Relaxed structures from a DFT study of these cases:
- interstitial O in PtAl2 (Fm-3m)
- interstitial O next to a vacancy of Al in PtAl2 (Fm-3m)
- off-center O on Pt's site in PtAl2 (Fm-3m)
- O at a vacancy of Pt near Pt on Al's site in PtAl2 (Fm-3m)

They can include metastable forms and reference structures, such as a clean host or a free molecule. Learned potentials proposed many of the starting structures, and made any amorphous part.

A periodic cell (Al128OPt63), relaxed in r2SCAN:
192
Lattice="0 11.8118 11.8118 11.8118 0 11.8118 11.8118 11.8118 0" pbc="T T T"
Pt 2.851 2.851 0.023
Pt 5.906 5.906 0.001
Pt 8.961 8.961 0.023
O 11.812 11.812 1.154
Al 4.398 4.398 1.444
Al 7.413 7.413 1.444
Al 1.395 1.395 1.543
Al 10.416 10.416 1.543
Pt 5.898 2.959 2.943
Pt 2.959 5.898 2.943
Pt 8.853 5.914 2.943
Pt 5.914 8.853 2.943
Pt 2.953 0 2.955
Pt 0 2.953 2.955
Pt 11.812 8.859 2.955
Pt 8.859 11.812 2.955
Al 4.435 1.477 4.436
Al 1.477 4.435 4.436
Al 4.429 4.429 4.431
Al 7.376 4.436 4.424
Al 4.436 7.376 4.424
Al 7.383 7.383 4.431
Al 10.335 7.377 4.436
Al 7.377 10.335 4.436
Al 10.341 10.341 4.449
Al 13.283 10.341 4.449
Al 10.341 13.283 4.449
Al 13.283 13.283 4.449
Pt 2.952 2.952 5.904
Pt 8.852 2.96 5.894
Pt 5.906 5.906 5.911
Pt 11.812 5.901 5.913
Pt 2.96 8.852 5.894
Pt 8.86 8.86 5.904
Pt 14.764 8.86 5.904
Pt 5.901 11.812 5.913
Pt 11.812 11.812 5.933
Pt 17.723 11.812 5.913
Pt 8.86 14.764 5.904
Pt 11.812 17.723 5.913
Al 7.383 1.481 7.382
Al 4.429 4.429 7.388
Al 7.383 4.429 7.389
Al 10.331 4.428 7.382
Al 1.481 7.383 7.382
Al 4.429 7.383 7.389
Al 7.383 7.383 7.388
Al 10.328 7.375 7.388
Al 13.295 7.375 7.388
Al 4.428 10.331 7.382
Al 7.375 10.328 7.388
Al 10.33 10.33 7.393
Al 13.293 10.33 7.393
Al 16.249 10.328 7.388
Al 7.375 13.295 7.388
Al 10.33 13.293 7.393
Al 13.293 13.293 7.393
Al 16.249 13.295 7.388
Al 10.328 16.249 7.388
Al 13.295 16.249 7.388
Pt 5.915 2.96 8.874
Pt 2.96 5.915 8.874
Pt 8.852 5.896 8.874
Pt 14.771 5.896 8.874
Pt 5.896 8.852 8.874
Pt 11.812 8.851 8.862
Pt 17.727 8.852 8.874
Pt 8.851 11.812 8.862
Pt 14.773 11.812 8.862
Pt 5.896 14.771 8.874
Pt 11.812 14.773 8.862
Pt 8.852 17.727 8.874
Al 10.308 1.503 10.229
Al 1.503 10.308 10.229
Al 10.343 4.43 10.339
Al 13.281 4.43 10.339
Al 7.376 7.376 10.342
Al 10.332 7.381 10.338
Al 13.292 7.381 10.338
Al 16.247 7.376 10.342
Al 4.43 10.343 10.339
Al 7.381 10.332 10.338
Al 10.334 10.334 10.334
Al 13.289 10.334 10.334
Al 16.243 10.332 10.338
Al 19.193 10.343 10.339
Al 4.43 13.281 10.339
Al 7.381 13.292 10.338
Al 10.334 13.289 10.334
Al 13.289 13.289 10.334
Al 16.243 13.292 10.338
Al 19.193 13.281 10.339
Al 7.376 16.247 10.342
Al 10.332 16.243 10.338
Al 13.292 16.243 10.338
Al 16.247 16.247 10.342
Al 10.343 19.193 10.339
Al 13.281 19.193 10.339
Al 7.42 4.392 10.383
Al 4.392 7.42 10.383
Pt 5.906 5.906 11.813
Pt 11.812 5.905 11.81
Pt 8.86 8.86 11.813
Pt 14.764 8.86 11.813
Pt 5.905 11.812 11.81
Pt 11.812 11.812 11.807
Pt 17.718 11.812 11.81
Pt 20.773 14.663 11.835
Pt 8.86 14.764 11.813
Pt 14.764 14.764 11.813
Pt 11.812 17.718 11.81
Pt 14.663 20.773 11.835
Al 10.347 4.427 13.291
Al 13.277 4.427 13.291
Al 7.377 7.377 13.283
Al 10.332 7.379 13.285
Al 13.291 7.379 13.285
Al 16.247 7.377 13.283
Al 4.427 10.347 13.291
Al 7.379 10.332 13.285
Al 10.335 10.335 13.283
Al 13.289 10.335 13.283
Al 16.245 10.332 13.285
Al 19.197 10.347 13.291
Al 4.427 13.277 13.291
Al 7.379 13.291 13.285
Al 10.335 13.289 13.283
Al 13.289 13.289 13.283
Al 16.245 13.291 13.285
Al 19.197 13.277 13.291
Al 7.377 16.247 13.283
Al 10.332 16.245 13.285
Al 13.291 16.245 13.285
Al 16.247 16.247 13.283
Al 19.225 16.21 13.256
Al 10.347 19.197 13.291
Al 13.277 19.197 13.291
Al 16.21 19.225 13.256
Al 22.228 13.207 13.355
Al 13.207 22.228 13.355
Pt 11.812 8.852 14.757
Pt 8.852 11.812 14.757
Pt 14.771 11.812 14.757
Pt 11.812 14.771 14.757
Pt 17.726 14.771 14.755
Pt 14.771 17.726 14.755
Pt 20.665 17.709 14.755
Pt 17.709 20.665 14.755
Al 10.334 7.376 16.236
Al 13.29 7.376 16.236
Al 7.376 10.334 16.236
Al 10.327 10.327 16.224
Al 13.296 10.327 16.224
Al 16.248 10.334 16.236
Al 7.376 13.29 16.236
Al 10.327 13.296 16.224
Al 13.296 13.296 16.224
Al 16.248 13.29 16.236
Al 19.189 13.288 16.248
Al 10.334 16.248 16.236
Al 13.29 16.248 16.236
Al 16.247 16.247 16.236
Al 19.194 16.241 16.243
Al 22.147 16.246 16.248
Al 13.288 19.189 16.248
Al 16.241 19.194 16.243
Al 19.188 19.188 16.236
Al 16.246 22.147 16.248
Pt 8.852 8.852 17.706
Pt 11.812 11.812 17.683
Pt 14.772 14.772 17.706
Pt 17.718 17.718 17.723
Al 10.337 10.337 19.147
Al 13.287 10.337 19.147
Al 10.337 13.287 19.147
Al 13.287 13.287 19.147
Al 16.24 13.293 19.194
Al 13.293 16.24 19.194
Al 16.241 16.241 19.2
Al 19.194 16.241 19.2
Al 16.241 19.194 19.2
Al 19.195 19.195 19.2
Al 22.142 19.195 19.194
Al 19.195 22.142 19.194
Pt 11.812 8.869 20.656
Pt 8.869 11.812 20.656
Pt 14.755 11.812 20.656
Pt 11.812 14.755 20.656
Al 13.315 13.315 22.041
Al 22.12 22.12 22.041
Al 16.204 16.204 22.195
Al 19.232 19.232 22.195

A periodic cell (Al127OPt64), relaxed in r2SCAN:
192
Lattice="0 11.8118 11.8118 11.8118 0 11.8118 11.8118 11.8118 0" pbc="T T T"
Pt 2.991 3.001 0.033
Pt 1.208 1.168 1.208
Al 10.495 10.323 1.208
Al 4.453 4.449 1.499
Al 7.361 7.358 1.515
Pt 9.004 11.789 2.787
Pt 3.026 0.045 3.026
Pt 0.033 3.001 2.991
Pt 5.911 2.962 2.965
Pt 2.962 5.907 2.962
Pt 8.875 5.914 2.965
Pt 5.916 8.878 2.965
Al 7.389 4.443 4.439
Al 4.439 7.393 4.439
Al 7.396 7.396 4.44
Al 10.373 7.418 4.402
Al 7.433 10.382 4.379
Al 10.365 10.355 4.404
Al 10.354 13.272 4.403
Al 13.293 13.296 4.422
Al 4.473 1.505 4.473
Al 1.499 4.449 4.453
Al 4.452 4.455 4.452
Al 13.296 10.351 4.451
Pt 5.926 0.008 5.926
Pt 2.965 2.962 5.911
Pt 8.873 2.967 5.911
Pt 5.925 5.928 5.925
Pt 11.818 5.913 5.906
Pt 2.965 8.878 5.916
Pt 8.874 8.889 5.882
Pt 5.907 11.807 5.907
Pt 11.815 11.819 5.912
Pt 8.857 14.729 5.872
Pt 11.814 17.714 5.908
Al 7.4 1.491 7.4
Al 4.439 4.443 7.389
Al 7.395 4.437 7.395
Al 10.366 4.42 7.408
Al 1.515 7.358 7.361
Al 4.44 7.396 7.396
Al 7.398 7.414 7.398
Al 10.332 7.39 7.373
Al 13.29 7.383 7.381
Al 7.38 10.335 7.38
Al 10.34 10.342 7.381
Al 13.291 10.338 7.385
Al 16.242 10.339 7.379
Al 4.379 10.382 7.433
Al 7.375 13.278 7.375
Al 10.333 13.285 7.379
Al 13.294 13.293 7.383
Al 16.254 13.297 7.398
Al 10.324 16.215 7.36
Al 13.297 16.245 7.393
Pt 5.911 2.967 8.873
Pt 2.965 5.914 8.875
Pt 8.87 5.906 8.87
Pt 5.882 8.889 8.874
Pt 11.815 8.864 8.86
Pt 8.863 11.813 8.863
Pt 14.766 11.816 8.858
Pt 5.872 14.729 8.857
Pt 11.814 14.766 8.853
Pt 2.787 11.789 9.004
Al 10.238 1.579 10.238
Al 7.373 7.39 10.332
Al 10.337 7.393 10.337
Al 13.294 7.389 10.333
Al 16.233 7.373 10.334
Al 7.381 10.342 10.34
Al 10.335 10.337 10.335
Al 13.292 10.338 10.337
Al 16.236 10.331 10.328
Al 19.155 10.335 10.331
Al 7.379 13.285 10.333
Al 10.336 13.291 10.336
Al 13.29 13.294 10.336
Al 16.237 13.295 10.337
Al 19.178 13.282 10.345
Al 7.36 16.215 10.324
Al 10.327 16.227 10.327
Al 13.293 16.24 10.335
Al 10.32 19.126 10.32
Al 13.278 19.205 10.333
Al 7.408 4.42 10.366
Al 13.29 4.445 10.35
Al 10.355 4.456 10.355
Al 4.402 7.418 10.373
Al 4.404 10.355 10.365
Al 4.403 13.272 10.354
Al 16.246 16.25 10.352
Al 1.208 10.323 10.495
O 11.404 22.487 11.404
Pt 5.906 5.913 11.818
Pt 11.818 5.929 11.818
Pt 8.86 8.864 11.815
Pt 14.773 8.86 11.816
Pt 5.912 11.819 11.815
Pt 11.813 11.816 11.813
Pt 17.701 11.81 11.812
Pt 20.718 14.727 11.838
Pt 8.853 14.766 11.814
Pt 14.767 14.767 11.819
Pt 5.908 17.714 11.814
Pt 11.809 17.701 11.809
Pt 14.69 20.753 11.831
Al 22.343 13.308 13.234
Al 10.35 4.445 13.29
Al 13.29 4.434 13.29
Al 7.381 7.383 13.29
Al 10.333 7.389 13.294
Al 13.297 7.391 13.297
Al 16.248 7.39 13.298
Al 7.385 10.338 13.291
Al 10.337 10.338 13.292
Al 13.289 10.336 13.289
Al 16.243 10.337 13.295
Al 19.215 10.327 13.262
Al 4.451 10.351 13.296
Al 4.422 13.296 13.293
Al 7.383 13.293 13.294
Al 10.336 13.294 13.29
Al 13.291 13.292 13.291
Al 16.239 13.288 13.291
Al 19.209 13.268 13.271
Al 7.393 16.245 13.297
Al 10.335 16.24 13.293
Al 13.291 16.242 13.291
Al 16.247 16.245 13.302
Al 19.203 16.227 13.277
Al 10.333 19.205 13.278
Al 13.265 19.207 13.265
Al 16.219 19.226 13.266
Al 13.369 22.289 13.369
Pt 11.831 20.753 14.69
Pt 11.816 8.86 14.773
Pt 8.858 11.816 14.766
Pt 14.762 11.814 14.762
Pt 17.734 14.738 14.762
Pt 11.819 14.767 14.767
Pt 14.751 17.742 14.751
Pt 20.671 17.707 14.76
Pt 17.712 20.673 14.767
Al 10.334 7.373 16.233
Al 13.298 7.39 16.248
Al 7.379 10.339 16.242
Al 10.328 10.331 16.236
Al 13.295 10.337 16.243
Al 16.245 10.348 16.245
Al 19.245 13.222 16.182
Al 10.337 13.295 16.237
Al 13.291 13.288 16.239
Al 16.247 13.283 16.247
Al 10.352 16.25 16.246
Al 13.302 16.245 16.247
Al 16.222 16.222 16.222
Al 19.196 16.223 16.231
Al 22.163 16.227 16.231
Al 13.266 19.226 16.219
Al 16.236 19.192 16.236
Al 19.183 19.178 16.236
Al 7.398 13.297 16.254
Al 16.251 22.166 16.251
Pt 11.812 11.81 17.701
Pt 14.762 14.738 17.734
Pt 17.699 17.687 17.699
Pt 14.767 20.673 17.712
Pt 20.656 20.659 17.707
Al 10.331 10.335 19.155
Al 13.262 10.327 19.215
Al 16.182 13.222 19.245
Al 10.345 13.282 19.178
Al 13.271 13.268 19.209
Al 13.277 16.227 19.203
Al 16.231 16.223 19.196
Al 19.177 16.205 19.177
Al 16.236 19.178 19.183
Al 19.173 19.167 19.173
Al 22.1 19.154 19.164
Al 19.202 22.138 19.202
Pt 20.65 17.68 20.65
Pt 23.604 20.603 20.597
Pt 11.838 14.727 20.718
Pt 14.76 17.707 20.671
Pt 17.707 20.659 20.656
Pt 20.688 23.619 20.688
Al 21.991 21.943 21.991
Al 19.164 19.154 22.1
Al 16.231 16.227 22.163
Al 13.234 13.308 22.343
Pt 20.597 20.603 23.604

A periodic cell (Al127OPt64), relaxed in r2SCAN:
192
Lattice="0 11.8118 11.8118 11.8118 0 11.8118 11.8118 11.8118 0" pbc="T T T"
Pt 5.911 5.908 0.004
Pt 1.203 1.294 1.19
Al 4.449 4.446 1.491
Al 7.344 7.335 1.545
Al 10.191 10.161 1.508
Pt 11.822 8.888 2.937
Pt 5.876 2.924 2.962
Pt 2.95 5.895 2.955
Pt 8.861 5.887 2.98
Pt 5.901 8.861 2.974
Al 4.391 1.423 4.397
Al 4.436 4.426 4.442
Al 7.372 4.409 4.442
Al 4.434 7.366 4.437
Al 10.35 7.39 4.419
Al 13.272 10.343 4.411
Al 7.411 10.364 4.399
Al 10.353 10.363 4.421
Al 10.338 13.29 4.426
Al 13.268 13.279 4.396
Al 1.489 4.448 4.454
Al 7.38 7.373 4.451
Pt 5.905 0.002 5.908
Pt 2.955 2.929 5.884
Pt 8.859 2.934 5.926
Pt 0.009 5.915 5.914
Pt 5.908 5.894 5.93
Pt 11.811 5.905 5.908
Pt 2.967 8.863 5.899
Pt 8.87 8.873 5.883
Pt 14.763 8.875 5.886
Pt 5.915 11.813 5.897
Pt 11.812 11.82 5.914
Al 7.425 1.429 7.431
Al 4.42 4.416 7.394
Al 7.393 4.418 7.399
Al 10.358 4.407 7.407
Al 1.488 7.391 7.386
Al 4.432 7.387 7.393
Al 7.394 7.391 7.391
Al 10.327 7.381 7.381
Al 13.29 7.388 7.373
Al 7.382 10.331 7.376
Al 10.335 10.338 7.379
Al 13.289 10.341 7.378
Al 16.235 10.347 7.368
Al 4.416 10.363 7.397
Al 7.385 13.287 7.37
Al 10.333 13.292 7.381
Al 13.293 13.289 7.381
Al 16.251 13.29 7.384
Al 10.343 16.236 7.369
Al 13.308 16.244 7.385
Pt 2.957 5.922 8.88
Pt 8.868 5.894 8.871
Pt 5.895 8.87 8.867
Pt 11.813 8.862 8.852
Pt 8.86 11.814 8.857
Pt 14.762 11.816 8.859
Pt 11.818 14.766 8.851
Pt 17.734 14.751 8.868
Al 1.635 10.189 10.133
Al 10.32 1.568 10.304
Al 13.295 4.455 10.339
Al 7.381 7.384 10.331
Al 10.334 7.39 10.332
Al 13.294 7.393 10.33
Al 16.238 7.383 10.327
Al 7.387 10.338 10.334
Al 10.335 10.337 10.331
Al 13.291 10.336 10.333
Al 16.24 10.337 10.326
Al 19.193 10.318 10.347
Al 4.445 13.299 10.33
Al 7.386 13.293 10.328
Al 10.335 13.295 10.333
Al 13.29 13.292 10.334
Al 16.238 13.291 10.332
Al 7.378 16.232 10.33
Al 10.329 16.232 10.326
Al 13.293 16.235 10.333
Al 16.251 16.243 10.335
Al 10.314 19.164 10.329
Al 7.407 4.409 10.367
Al 10.356 4.446 10.354
Al 4.398 7.427 10.377
Al 4.457 10.362 10.352
Al 19.2 13.274 10.356
Al 13.265 19.173 10.361
Pt 5.905 5.915 11.809
Pt 11.818 5.929 11.813
Pt 20.556 8.751 11.815
Pt 8.86 8.865 11.813
Pt 14.775 8.86 11.813
Pt 5.918 11.823 11.812
Pt 11.813 11.816 11.807
Pt 17.703 11.811 11.808
Pt 20.725 14.725 11.847
Pt 8.851 14.768 11.816
Pt 14.768 14.766 11.812
Pt 11.804 17.695 11.812
Pt 14.686 20.757 11.851
O 11.318 22.465 11.963
Al 12.937 22.384 12.961
Al 13.285 4.416 13.274
Al 10.346 4.461 13.293
Al 7.372 7.392 13.286
Al 10.335 7.394 13.29
Al 13.295 7.389 13.293
Al 16.236 7.384 13.296
Al 7.383 10.341 13.286
Al 10.337 10.34 13.288
Al 13.29 10.337 13.285
Al 16.238 10.336 13.296
Al 19.166 10.336 13.284
Al 4.43 10.351 13.277
Al 4.396 13.281 13.266
Al 7.38 13.29 13.295
Al 10.336 13.29 13.287
Al 13.289 13.294 13.287
Al 16.24 13.29 13.286
Al 19.198 13.279 13.282
Al 22.303 13.296 13.283
Al 7.375 16.225 13.309
Al 10.329 16.23 13.3
Al 13.288 16.239 13.289
Al 19.206 16.238 13.273
Al 16.243 16.251 13.283
Al 10.327 19.148 13.293
Al 13.264 19.213 13.284
Al 16.217 19.223 13.267
Pt 20.738 11.827 14.687
Pt 14.702 23.613 14.703
Pt 11.822 3.015 14.812
Pt 8.856 5.913 14.762
Pt 5.891 8.877 14.761
Pt 11.813 8.863 14.766
Pt 8.861 11.815 14.761
Pt 14.761 11.819 14.761
Pt 11.813 14.762 14.769
Pt 17.723 14.766 14.754
Pt 14.758 17.73 14.75
Al 10.334 7.387 16.247
Al 13.292 7.389 16.242
Al 7.373 10.345 16.241
Al 10.333 10.338 16.239
Al 13.293 10.338 16.234
Al 16.242 10.349 16.242
Al 10.331 13.289 16.241
Al 13.29 13.291 16.24
Al 16.25 13.292 16.235
Al 19.216 13.273 16.211
Al 13.29 16.248 16.236
Al 16.237 16.246 16.225
Al 19.194 16.243 16.231
Al 22.159 16.252 16.24
Al 13.287 19.198 16.236
Al 16.236 19.204 16.228
Al 19.19 19.206 16.234
Al 16.199 22.193 16.199
Al 7.38 13.284 16.251
Al 10.335 16.226 16.26
Pt 8.85 8.873 17.718
Pt 11.808 11.815 17.708
Pt 14.769 14.769 17.709
Pt 20.671 14.764 17.702
Pt 17.711 17.722 17.698
Al 13.284 10.344 19.148
Al 10.346 10.334 19.196
Al 10.351 13.274 19.202
Al 13.288 13.292 19.186
Al 16.238 13.283 19.187
Al 13.284 16.235 19.195
Al 16.243 16.249 19.183
Al 19.186 16.242 19.172
Al 16.237 19.199 19.178
Al 19.188 19.193 19.174
Al 22.137 19.195 19.192
Al 19.224 22.177 19.226
Pt 20.665 17.698 20.646
Pt 17.71 20.682 20.647
Pt 14.733 11.851 20.696
Pt 11.851 14.735 20.71
Pt 17.716 14.765 20.656
Pt 14.763 17.718 20.662
Pt 23.617 20.671 20.671
Pt 20.773 23.589 20.785
Al 16.25 16.25 22.144
Al 19.152 19.15 22.079
Al 13.285 13.271 22.292
Al 22.189 22.032 22.259
Pt 14.822 14.828 23.614
